Simulation summary

DFT (r2SCAN) run on added boron atom in amorphous TiN, average over structural realizations (remark: not checked against measurements; the glass itself settled at a site, which makes this unsure; a most stable site has a host atom moved to another place, and a lower one may have been missed; an unconverged hop may be higher; a learned potential made the glass) finished: zero-point correction to the activation energy of diffusion = -0.01 eV
DFT (r2SCAN) run on added nitrogen atom in amorphous Ta50C25N25, average over structural realizations (remark: not checked against measurements; a most stable site has a host atom moved to another place, and a lower one may have been missed; a cell of the glass isn't fully settled; the settled glass's own saddles weren't calculated, which makes the barrier unsure; leaves out a cell with no converged saddle; exchange with the host's own atoms wasn't searched, and may be easier; a learned potential made the glass) finished: zero-point correction to the activation energy of diffusion = -0.02 eV